Calculated properties

PtNi3Ge4 (space group Pm) / PBE (remark: without LO-TO splitting) / top optical phonon: 267 cm-1
InGaSe2 (space group P-3m1), (0001) biaxial strain, ε = -1.2% / LDA / mean electron mass: 0.09 m_e
MgZnW2O8 (space group P2), at 12 GPa / MACE-MPA-0 (machine-learned potential) / volume: 10.7 Å³/atom
Al3B5N8 (space group Pmm2) / rev-vdW-DF2 (remark: doubtful) / hole mass (harmonic mean over directions): 1.100 m_e
Ba2SrHf3O9 (space group Cmmm) / TPSS (remark: doubtful: it includes the strain energy of another functional's geometry) / energy of formation: -3.46 eV/atom
MnFeCo3Ni3 (space group R-3m) / PBE / density of states within about 0.2 eV of the Fermi level: 1.138 states/eV per atom / spin polarisation near the Fermi level: -16.09 % / largest spin moment on one atom: 2.743 μB
Ni4Cd3Si3 (space group Pm) / PBEsol / shortest distance from Cd to its first shell of neighbours: 2.621 Å / longest distance from Cd to its first shell of neighbours: 3.156 Å
Ba2ZrSnO6 (space group P4/mmm) / PBE / density: 6.451 g/cm³ / mean distance to the nearest neighbour: 2.270 Å / lattice constant a: 4.224 Å / lattice constant c: 8.377 Å / mean distance from the Sn site to its 6 nearest neighbours: 2.100 Å